Computed values

At the r²SCAN level, Cr on Ga's site in α-Ga2O3 [R-3c] (neutral, 3 unpaired electrons) shows a displacement of Cr from the lattice site of 0.09 Å.